Relaxed structures from a DFT study of a C vacancy near the interface of SiO2 on 4H-SiC(1-100)

They can include metastable forms and reference structures, such as a clean host or a free molecule. Learned potentials proposed many of the starting structures, and made any amorphous part.

A periodic cell (C79H4O69Si112, charge +2), relaxed in HSE06:
264
Lattice="12.3112 0 0 0 10.0772 0 -0.1149 0.7693 25.09" pbc="T T T"
Si 7.633 5.156 0.189
Si 4.532 5.264 0.176
C 7.775 7.062 0.209
C 4.613 7.177 0.17
H 3.04 10.01 0.191
Si 1.484 5.279 0.322
C 1.496 7.168 0.254
Si 10.754 5.131 0.363
C 10.75 7.023 0.382
Si 6.104 2.678 1.147
Si 3.031 2.771 1.121
C 9.158 4.527 1.145
C 6.082 4.563 1.059
Si 3.063 7.745 1.136
Si 6.174 7.756 1.059
Si 12.301 2.634 1.172
Si 9.191 2.682 1.241
C -0.005 4.52 1.189
C 3.04 4.663 1.194
Si 9.223 7.742 1.211
Si 12.288 7.744 1.194
C 3.049 9.613 1.216
C 6.175 9.64 1.178
C 9.2 9.638 1.201
C 12.241 9.623 1.213
Si 1.504 0.178 2.049
Si 4.6 0.188 2.027
C 1.536 2.071 2.043
C 4.555 2.086 2.012
Si 7.672 0.174 2.099
Si 10.73 0.17 2.107
C 7.639 2.07 2.083
C 10.75 2.064 2.09
Si 3.051 5.233 2.95
Si 6.118 5.2 2.873
Si 9.187 5.195 2.92
C 3.059 7.12 2.933
C 6.158 7.099 2.866
Si 12.288 5.183 2.952
C 9.218 7.09 2.968
C 12.293 7.083 2.96
Si 1.519 2.688 3.817
Si 4.576 2.692 3.795
Si 7.657 2.689 3.832
Si 10.747 2.685 3.841
C 4.592 4.582 3.811
C 7.649 4.577 3.81
C 10.734 4.573 3.829
Si 1.519 7.729 3.825
Si 4.612 7.735 3.78
Si 7.673 7.718 3.815
Si 10.757 7.714 3.844
C 1.505 9.616 3.837
C 4.6 9.623 3.816
C 1.517 4.578 3.852
C 7.675 9.606 3.861
C 10.743 9.601 3.871
Si 3.053 0.167 4.695
Si 6.13 0.17 4.705
Si 9.209 0.164 4.737
Si 12.285 0.165 4.724
C 3.048 2.061 4.708
C 6.116 2.062 4.697
C 9.205 2.06 4.729
C 12.288 2.062 4.723
Si 1.509 5.204 5.613
Si 4.596 5.205 5.575
Si 7.663 5.207 5.581
Si 10.739 5.202 5.595
C 1.515 7.099 5.625
C 4.605 7.103 5.581
C 7.678 7.098 5.602
C 10.756 7.093 5.634
Si 3.048 2.68 6.466
Si 6.128 2.684 6.452
Si 9.209 2.685 6.49
Si 12.276 2.682 6.484
C 3.056 4.572 6.497
C 6.123 4.572 6.467
C 9.207 4.575 6.488
C 12.272 4.574 6.508
Si -0.024 7.723 6.503
Si 3.068 7.725 6.464
Si 6.142 7.728 6.464
Si 9.214 7.725 6.496
C -0.028 9.606 6.516
C 3.048 9.61 6.491
C 6.135 9.613 6.486
C 9.217 9.611 6.518
C 4.591 2.058 7.33
Si 4.595 10.243 7.345
C 1.498 2.053 7.372
C 7.664 2.06 7.358
C 10.752 2.065 7.408
Si 1.507 10.235 7.37
Si 7.672 10.246 7.367
Si 10.751 10.245 7.398
Si 6.129 5.203 8.221
C 6.153 7.096 8.242
Si 3.071 5.191 8.262
Si 9.205 5.205 8.254
Si 12.251 5.193 8.274
C -0.027 7.087 8.343
C 3.073 7.089 8.281
C 9.224 7.099 8.29
Si 1.486 2.659 9.127
Si 4.6 2.683 9.07
Si 7.661 2.689 9.114
C 1.492 4.575 9.144
C 7.656 4.576 9.097
Si 1.539 7.729 9.073
Si 4.645 7.722 9.122
Si 7.678 7.732 9.145
C 4.597 9.598 9.121
C 7.679 9.615 9.147
Si 10.747 2.681 9.185
C 4.611 4.574 9.166
C 10.724 4.581 9.213
Si 10.729 7.739 9.206
C 1.502 9.58 9.192
C 10.754 9.614 9.196
C 3.054 2.028 9.913
C 6.107 2.053 9.959
C 9.193 2.062 10.025
Si 3.07 10.215 9.996
Si 6.13 10.251 9.986
Si 9.205 10.261 10.044
C -0.012 2.057 10.126
Si -0.035 10.216 10.106
Si 7.642 5.21 10.836
O 1.691 7.032 10.834
Si 1.504 5.145 10.884
C 4.684 7.091 10.913
C 7.672 7.114 10.933
Si 4.666 5.193 10.963
Si 10.685 5.225 10.999
C 10.693 7.121 11.037
Si 3.032 2.674 11.607
Si 6.064 2.661 11.706
C 3.028 4.593 11.731
Si 3.205 7.714 11.749
Si 9.196 2.668 11.79
C 6.202 4.533 11.849
C 9.109 4.543 11.787
Si 6.188 7.801 11.839
C 3.045 9.542 11.774
C 6.125 9.669 11.757
C 9.205 9.689 11.837
Si -0.011 2.733 11.922
C -0.04 4.682 11.889
Si 9.119 7.819 11.886
C -0.022 9.548 11.938
Si 12.038 7.711 12.128
C 4.499 2.085 12.593
C 7.595 2.114 12.636
C 1.608 2.043 12.655
C 10.736 2.084 12.717
Si 1.565 10.203 12.724
Si 4.587 10.268 12.654
Si 7.63 10.33 12.673
Si 10.722 10.287 12.81
O 8.687 4.938 13.13
O 3.187 6.948 13.166
Si 2.956 5.343 13.429
Si 7.146 4.439 13.521
Si 0.052 5.638 13.525
O 6.383 7.507 13.463
O 8.959 7.564 13.512
H 10.672 2.461 13.749
O 2.1 2.556 13.921
O 7.309 2.828 13.868
Si 3.746 2.788 14.133
O 1.513 5.384 14.134
H 4.604 9.807 14.054
O 1.757 9.709 14.239
O 7.597 9.729 14.182
O 3.951 4.425 14.306
O 10.789 9.761 14.347
Si 7.648 8.106 14.358
O 6.586 5.123 14.826
O 11.371 5.357 14.761
O 4.196 2.114 15.491
O 2.801 7.753 15.749
Si 1.772 9.012 15.708
O 7.676 7.85 15.939
O 0.226 8.545 15.933
Si 11.181 9.452 15.909
O 11.086 3.218 16.333
Si 11.374 4.814 16.326
Si 6.12 5.183 16.378
O 5.093 6.437 16.457
O 11.546 0.731 16.66
O 9.961 8.749 16.655
O 2.278 10.11 16.782
Si 4.211 2.872 16.934
Si 4.003 7.551 16.85
O 5.509 3.806 16.959
O 2.984 3.911 17.076
O 0.505 5.03 17.059
O 10.166 5.518 17.102
O 4.626 9.057 17.08
O 7.481 5.291 17.173
Si 8.504 8.39 17.275
Si 11.71 2.136 17.382
O 0.941 2.52 17.647
Si 3.602 10.17 17.743
Si 1.554 4.011 17.805
O 4.177 1.598 17.93
Si 8.813 5.559 18.001
O 7.751 9.661 17.978
O 3.266 7.135 18.227
O 8.665 7.16 18.343
O 11.031 2.182 18.835
O 8.863 4.382 19.119
O 3.217 9.615 19.208
O 1.817 4.407 19.34
Si 7.995 10.226 19.521
Si 3.341 8.034 19.58
O 9.561 9.794 19.635
O 7.871 1.808 19.784
O 4.815 7.777 20.167
Si 8.551 3.271 20.298
Si 11.286 2.19 20.447
O 11.691 8.183 20.351
O 2.074 7.641 20.464
O 6.993 9.335 20.485
Si 10.668 9.398 20.743
Si 1.21 4.369 20.844
O 0.211 3.104 20.919
O 11.533 0.677 20.973
O 9.921 2.82 21.028
O 0.392 5.759 21.047
Si 0.605 7.365 21.07
Si 6.108 8.078 21.085
O 6.941 6.694 21.251
O 7.799 4.203 21.426
O 2.421 4.155 21.935
O 9.706 9 21.971
Si 7.81 5.662 22.165
O 9.245 6.446 22.359
O 5.492 8.344 22.547
O 0.622 7.899 22.582
Si 9.389 7.904 23.081
O 2.937 8.961 23.142
Si 2.735 4.501 23.486
Si 4.474 8.924 23.63
O 7.327 5.467 23.717
Si 1.406 8.784 23.657
O 0.768 10.294 23.708
O 4.085 5.408 23.763
O 4.965 10.486 23.767
O 7.651 0.888 23.885
O 10.496 0.858 23.917
O 1.454 5.409 23.918
O 8.018 8.241 23.935
H 10.689 5.482 24.043
O 10.659 8.111 24.074
Si 11.984 1.025 24.581
Si 6.176 1.106 24.57
Si 9.073 1.194 24.62
O 2.854 3.257 24.569
O -0.091 2.64 24.79
O 5.965 2.712 24.766
O 9.086 2.813 24.836

A periodic cell (C79H4O69Si112, charge +2), relaxed in HSE06:
264
Lattice="12.3112 0 0 0 10.0772 0 -0.1149 0.7693 25.09" pbc="T T T"
Si 7.623 5.156 0.192
Si 4.527 5.268 0.183
C 7.764 7.062 0.211
C 4.608 7.18 0.164
H 3.037 10.016 0.192
Si 1.48 5.281 0.325
C 1.49 7.171 0.252
Si 10.747 5.133 0.365
C 10.741 7.025 0.383
Si 3.027 2.775 1.132
C 9.149 4.53 1.144
C 6.074 4.566 1.066
Si 3.058 7.749 1.133
Si 6.164 7.76 1.061
Si 12.295 2.638 1.171
Si 6.095 2.68 1.15
Si 9.183 2.686 1.24
C 12.3 4.524 1.19
C 3.034 4.667 1.2
Si 9.212 7.746 1.21
Si 12.281 7.748 1.191
C 3.044 9.617 1.215
C 6.166 9.643 1.179
C 9.191 9.642 1.202
C 12.235 9.626 1.214
Si 1.499 0.183 2.05
Si 4.593 0.192 2.031
C 1.529 2.075 2.046
C 4.549 2.09 2.02
Si 7.663 0.179 2.1
Si 10.722 0.175 2.105
C 7.631 2.074 2.083
C 10.743 2.069 2.087
Si 6.107 5.206 2.878
Si 9.176 5.2 2.919
C 3.052 7.127 2.933
C 6.143 7.105 2.87
Si 3.044 5.24 2.954
Si 12.281 5.189 2.953
C 9.203 7.096 2.966
C 12.284 7.089 2.959
Si 1.511 2.695 3.818
Si 4.569 2.698 3.801
Si 7.648 2.695 3.832
Si 10.738 2.692 3.837
C 4.582 4.589 3.818
C 7.64 4.583 3.812
C 10.724 4.579 3.825
Si 1.512 7.736 3.825
Si 4.599 7.741 3.788
Si 7.657 7.725 3.816
Si 10.744 7.721 3.836
C 1.499 9.622 3.838
C 4.592 9.628 3.822
C 1.509 4.584 3.854
C 7.664 9.612 3.862
C 10.734 9.609 3.869
Si 3.045 0.172 4.7
Si 6.12 0.176 4.711
Si 9.199 0.172 4.733
Si 12.278 0.174 4.72
C 3.04 2.068 4.713
C 6.108 2.069 4.702
C 9.197 2.068 4.725
C 12.279 2.069 4.719
Si 1.5 5.212 5.614
Si 4.584 5.213 5.583
Si 7.652 5.215 5.582
Si 10.727 5.212 5.589
C 1.506 7.108 5.626
C 4.587 7.11 5.596
C 7.655 7.107 5.604
C 10.737 7.103 5.62
Si 3.039 2.69 6.47
Si 6.12 2.692 6.456
Si 9.2 2.695 6.485
Si 12.266 2.691 6.478
C 3.045 4.584 6.507
C 6.114 4.581 6.472
C 9.198 4.585 6.487
C 12.26 4.582 6.499
Si 3.05 7.732 6.484
Si 6.123 7.736 6.48
Si 9.195 7.735 6.483
Si 12.268 7.734 6.484
C 3.042 9.616 6.498
C 6.123 9.621 6.495
C 9.206 9.621 6.511
C 12.276 9.619 6.51
C 4.582 2.065 7.335
C 1.488 2.063 7.368
C 7.658 2.07 7.358
C 10.742 2.079 7.399
Si 1.502 10.246 7.37
Si 4.586 10.249 7.357
Si 7.665 10.256 7.368
Si 10.74 10.26 7.387
Si 6.121 5.213 8.225
Si 3.055 5.202 8.277
Si 9.196 5.218 8.252
Si 12.235 5.205 8.26
C 3.043 7.098 8.328
C 6.123 7.106 8.268
C 9.195 7.112 8.268
C 12.253 7.102 8.295
Si 1.477 2.673 9.12
Si 4.593 2.685 9.075
Si 7.66 2.7 9.113
C 1.473 4.588 9.141
C 7.651 4.588 9.099
Si 1.478 7.742 9.074
Si 7.665 7.744 9.146
C 4.594 9.604 9.142
C 7.676 9.626 9.15
Si 10.737 2.703 9.174
C 4.606 4.583 9.168
C 10.718 4.598 9.214
Si 4.616 7.734 9.169
Si 10.702 7.75 9.162
C 1.496 9.593 9.193
C 10.75 9.632 9.176
C 3.042 2.021 9.915
C 6.107 2.064 9.958
C 9.19 2.074 10.022
Si 3.068 10.19 10.027
Si 6.133 10.264 9.995
Si 9.209 10.272 10.042
C -0.023 2.093 10.105
Si -0.038 10.273 10.072
Si 7.649 5.224 10.838
O 1.327 7.053 10.824
Si 1.44 5.162 10.881
C 7.683 7.128 10.935
Si 4.678 5.202 10.957
Si 10.697 5.244 11.008
C 4.678 7.099 10.982
C 10.689 7.142 10.977
Si 3.024 2.702 11.591
Si 6.076 2.676 11.701
C 3.015 4.648 11.689
Si 9.207 2.679 11.788
C 9.119 4.559 11.787
Si 6.224 7.825 11.849
Si 12.179 7.796 11.787
C 3.075 9.51 11.847
C 6.142 9.69 11.77
C 9.226 9.695 11.836
Si -0.017 2.74 11.913
C 6.211 4.543 11.852
C -0.037 4.669 11.926
Si 9.155 7.825 11.878
C 0.005 9.62 11.862
Si 3.346 7.665 12.084
C 1.615 2.071 12.646
C 4.5 2.124 12.577
C 7.604 2.124 12.636
C 10.741 2.083 12.711
Si 1.573 10.23 12.72
Si 4.617 10.311 12.679
Si 7.66 10.34 12.679
Si 10.759 10.285 12.799
O 8.701 4.939 13.133
O 0.023 7.127 13.234
Si 3.013 5.451 13.357
Si 7.162 4.445 13.525
O 6.378 7.526 13.476
O 8.962 7.563 13.5
Si 0.116 5.533 13.615
H 10.679 2.464 13.74
O 2.108 2.624 13.897
O 7.314 2.834 13.87
Si 3.754 2.871 14.1
H 4.66 9.878 14.089
O 4.021 4.51 14.221
O 1.632 5.429 14.155
O 7.622 9.733 14.186
O 1.721 9.758 14.245
O 10.852 9.792 14.346
Si 7.669 8.11 14.36
O 6.634 5.133 14.841
O 11.449 5.129 14.807
O 4.194 2.182 15.452
O 2.879 7.777 15.626
Si 1.787 9.003 15.679
O 7.685 7.835 15.939
O 0.266 8.501 15.943
Si 11.221 9.41 15.897
O 11.073 3.113 16.429
Si 11.376 4.699 16.386
Si 6.139 5.189 16.383
O 5.106 6.439 16.438
O 9.982 8.702 16.608
O 11.588 0.641 16.735
Si 4.024 7.564 16.8
O 2.307 10.075 16.771
Si 4.219 2.882 16.919
O 5.514 3.816 16.953
O 2.984 3.903 17.092
O 0.49 4.954 17.133
O 10.158 5.458 17.089
O 4.661 9.058 17.052
O 7.472 5.295 17.22
Si 8.537 8.368 17.264
Si 11.745 2.045 17.452
O 0.978 2.448 17.69
Si 3.633 10.162 17.722
Si 1.565 3.95 17.849
O 4.205 1.59 17.888
Si 8.828 5.537 18.016
O 7.791 9.643 17.966
O 3.234 7.173 18.155
O 8.712 7.145 18.34
O 11.072 2.12 18.903
O 8.883 4.362 19.137
O 3.259 9.619 19.194
O 1.84 4.343 19.381
Si 3.343 8.029 19.541
Si 8.009 10.207 19.514
O 9.577 9.787 19.644
O 7.881 1.788 19.785
O 4.816 7.733 20.121
Si 8.556 3.25 20.312
O 2.074 7.641 20.427
O 11.69 8.166 20.358
Si 11.293 2.161 20.512
O 6.991 9.308 20.457
Si 10.668 9.378 20.761
Si 1.218 4.343 20.876
O 11.532 0.649 21.043
O 0.207 3.09 20.986
O 0.414 5.747 21.047
O 9.916 2.797 21.061
Si 0.617 7.355 21.061
Si 6.096 8.056 21.057
O 6.93 6.675 21.248
O 7.792 4.185 21.431
O 2.434 4.138 21.956
O 9.683 8.977 21.969
Si 7.796 5.645 22.169
O 9.231 6.427 22.368
O 5.462 8.342 22.509
O 0.638 7.891 22.573
Si 9.371 7.889 23.085
O 2.932 8.971 23.141
Si 2.74 4.496 23.503
Si 4.471 8.923 23.617
O 7.309 5.461 23.721
Si 1.403 8.785 23.655
O 0.758 10.291 23.707
O 4.088 5.406 23.772
O 4.97 10.48 23.759
O 7.645 0.89 23.886
O 10.489 0.859 23.919
O 1.455 5.405 23.924
O 7.999 8.235 23.933
H 10.685 5.483 24.046
O 10.644 8.106 24.072
Si 11.978 1.026 24.582
Si 6.17 1.108 24.571
Si 9.066 1.198 24.621
O 2.856 3.253 24.583
O -0.095 2.641 24.79
O 5.955 2.713 24.769
O 9.078 2.817 24.836

A periodic cell (C79H4O69Si112, charge +1, net moment 1 μB), relaxed in HSE06:
264
Lattice="12.3112 0 0 0 10.0772 0 -0.1149 0.7693 25.09" pbc="T T T"
Si 7.619 5.153 0.191
Si 4.523 5.265 0.186
C 7.76 7.059 0.209
C 4.604 7.178 0.165
H 3.034 10.014 0.193
Si 1.475 5.279 0.328
C 1.486 7.169 0.253
Si 10.742 5.131 0.367
C 10.737 7.023 0.383
Si 3.022 2.771 1.134
C 9.144 4.527 1.142
C 6.07 4.563 1.064
Si 3.054 7.746 1.139
Si 6.159 7.756 1.065
Si 12.29 2.634 1.173
Si 6.091 2.677 1.153
Si 9.178 2.683 1.242
C 12.296 4.521 1.189
C 3.03 4.664 1.199
Si 9.207 7.742 1.211
Si 12.277 7.745 1.195
C 3.039 9.614 1.216
C 6.162 9.639 1.181
C 9.186 9.638 1.202
C 12.23 9.623 1.214
Si 4.588 0.188 2.037
C 1.525 2.072 2.045
C 4.545 2.087 2.02
Si 1.495 0.179 2.054
Si 7.658 0.175 2.105
Si 10.717 0.172 2.108
C 7.627 2.071 2.083
C 10.737 2.065 2.085
Si 6.102 5.202 2.881
Si 9.17 5.197 2.921
C 3.048 7.122 2.932
C 6.137 7.101 2.869
Si 3.039 5.236 2.957
Si 12.276 5.185 2.955
C 9.195 7.092 2.962
C 12.279 7.085 2.957
Si 1.507 2.69 3.822
Si 4.564 2.693 3.806
Si 7.642 2.691 3.836
Si 10.733 2.688 3.839
C 4.577 4.585 3.817
C 7.635 4.579 3.81
C 10.718 4.575 3.821
Si 1.508 7.731 3.83
Si 4.593 7.736 3.797
Si 7.651 7.72 3.82
Si 10.737 7.717 3.837
C 1.494 9.618 3.837
C 4.587 9.624 3.823
C 1.504 4.58 3.852
C 7.658 9.608 3.862
C 10.728 9.605 3.867
Si 3.041 0.166 4.709
Si 6.114 0.171 4.72
Si 9.193 0.168 4.737
Si 12.273 0.17 4.724
C 3.036 2.063 4.712
C 6.103 2.064 4.701
C 9.192 2.064 4.723
C 12.274 2.065 4.715
Si 1.495 5.208 5.617
Si 4.579 5.208 5.589
Si 7.646 5.211 5.586
Si 10.721 5.208 5.59
C 1.502 7.103 5.622
C 4.58 7.105 5.598
C 7.647 7.102 5.602
C 10.728 7.099 5.61
Si 3.034 2.683 6.476
Si 6.114 2.687 6.462
Si 9.195 2.691 6.488
Si 12.262 2.686 6.48
C 3.04 4.578 6.505
C 6.11 4.576 6.471
C 9.192 4.58 6.484
C 12.254 4.576 6.493
Si 3.043 7.725 6.499
Si 6.116 7.73 6.492
Si 9.188 7.73 6.484
Si 12.259 7.729 6.48
C 3.037 9.61 6.5
C 6.117 9.616 6.497
C 9.199 9.617 6.509
C 12.27 9.615 6.505
C 4.578 2.056 7.334
C 1.483 2.056 7.365
C 7.654 2.066 7.357
C 10.737 2.075 7.395
Si 1.497 10.236 7.38
Si 4.579 10.239 7.373
Si 7.658 10.251 7.376
Si 10.735 10.255 7.388
Si 6.114 5.21 8.231
Si 3.05 5.197 8.282
Si 9.191 5.216 8.255
Si 12.232 5.204 8.257
C 3.031 7.092 8.331
C 6.116 7.103 8.271
C 9.187 7.108 8.261
C 12.239 7.1 8.267
Si 1.476 2.671 9.122
Si 4.586 2.679 9.08
Si 7.653 2.697 9.118
C 1.466 4.582 9.134
C 7.647 4.585 9.098
Si 1.458 7.725 9.085
Si 10.735 2.7 9.175
C 4.603 4.573 9.162
C 10.714 4.594 9.209
Si 4.604 7.72 9.201
Si 7.66 7.739 9.156
Si 10.697 7.744 9.155
C 1.488 9.581 9.19
C 4.586 9.596 9.151
C 7.67 9.623 9.152
C 10.745 9.629 9.17
C 3.037 2.015 9.91
C 6.103 2.058 9.958
C 9.187 2.072 10.018
Si 6.126 10.255 10.01
Si 9.205 10.268 10.041
C -0.027 2.089 10.099
Si 3.057 10.176 10.051
Si -0.04 10.267 10.071
O 1.213 7.016 10.746
Si 7.651 5.231 10.841
Si 1.44 5.186 10.874
C 7.702 7.13 10.939
Si 4.671 5.215 10.955
Si 10.698 5.246 11.007
C 4.715 7.089 10.979
C 10.687 7.142 10.963
Si 3.025 2.714 11.585
Si 6.072 2.679 11.702
C 3.012 4.654 11.677
Si 9.207 2.676 11.787
C 6.214 4.544 11.847
C 9.12 4.556 11.784
Si 12.196 7.78 11.756
C 6.144 9.687 11.784
C 9.228 9.695 11.83
Si -0.014 2.743 11.909
C -0.038 4.665 11.918
Si 6.221 7.811 11.859
Si 9.174 7.822 11.868
C 3.078 9.536 11.855
C 0.006 9.611 11.854
Si 3.585 7.724 12.323
C 1.614 2.075 12.639
C 4.502 2.142 12.571
C 7.605 2.121 12.634
C 10.744 2.079 12.703
Si 1.583 10.23 12.702
Si 4.602 10.313 12.688
Si 7.66 10.335 12.678
Si 10.766 10.279 12.786
O 8.701 4.942 13.13
O 0.016 7.124 13.214
Si 3.031 5.513 13.332
Si 7.16 4.447 13.516
O 6.481 7.481 13.473
O 9.045 7.569 13.501
Si 0.132 5.536 13.599
H 10.682 2.458 13.732
O 2.105 2.626 13.893
O 7.321 2.837 13.867
Si 3.749 2.902 14.079
O 1.641 5.435 14.141
H 4.661 9.938 14.114
O 4.015 4.535 14.21
O 7.662 9.723 14.188
O 1.702 9.767 14.24
Si 7.736 8.099 14.348
O 10.855 9.805 14.347
O 11.462 5.136 14.8
O 6.649 5.118 14.852
O 4.186 2.213 15.44
O 2.868 7.786 15.639
Si 1.784 9.015 15.666
O 7.732 7.825 15.933
Si 11.232 9.424 15.889
O 0.268 8.507 15.951
O 11.077 3.124 16.431
Si 11.378 4.711 16.371
Si 6.137 5.196 16.38
O 5.111 6.452 16.437
O 10.003 8.726 16.631
O 11.605 0.655 16.73
Si 4.025 7.574 16.791
O 2.304 10.089 16.763
Si 4.213 2.9 16.904
O 5.51 3.831 16.967
O 2.982 3.925 17.097
O 0.481 4.97 17.144
O 10.15 5.462 17.073
O 4.66 9.069 17.052
O 7.457 5.313 17.243
Si 8.556 8.371 17.26
Si 11.751 2.056 17.447
O 0.98 2.464 17.701
Si 3.629 10.177 17.708
Si 1.564 3.968 17.847
O 4.199 1.606 17.876
Si 8.829 5.546 18.008
O 7.794 9.64 17.968
O 3.245 7.179 18.156
O 8.73 7.152 18.347
O 11.073 2.121 18.899
O 8.892 4.367 19.132
O 3.257 9.634 19.185
O 1.841 4.358 19.382
Si 3.344 8.045 19.531
Si 8.009 10.211 19.51
O 9.578 9.799 19.65
O 7.88 1.795 19.779
O 4.812 7.752 20.127
Si 8.558 3.257 20.302
O 2.075 7.656 20.422
O 11.692 8.177 20.358
Si 11.292 2.167 20.506
O 6.992 9.317 20.462
Si 10.669 9.387 20.763
Si 1.217 4.352 20.873
O 11.533 0.657 21.046
O 0.203 3.1 20.983
O 0.416 5.757 21.048
O 9.915 2.802 21.057
Si 0.621 7.365 21.058
Si 6.094 8.065 21.059
O 6.926 6.681 21.248
O 7.791 4.191 21.423
O 2.43 4.141 21.957
O 9.686 8.979 21.97
Si 7.793 5.65 22.164
O 9.229 6.43 22.362
O 5.464 8.345 22.514
O 0.639 7.896 22.571
Si 9.37 7.889 23.084
O 2.929 8.972 23.143
Si 2.735 4.497 23.505
Si 4.469 8.922 23.622
O 7.308 5.461 23.716
Si 1.401 8.785 23.659
O 0.755 10.291 23.709
O 4.083 5.406 23.771
O 4.966 10.481 23.761
O 7.64 0.887 23.887
O 10.485 0.856 23.921
O 1.45 5.406 23.924
O 7.997 8.233 23.93
H 10.679 5.484 24.047
O 10.643 8.103 24.071
Si 11.974 1.024 24.586
Si 6.166 1.105 24.576
Si 9.062 1.194 24.625
O 2.851 3.252 24.582
O -0.1 2.639 24.789
O 5.951 2.711 24.769
O 9.072 2.813 24.835
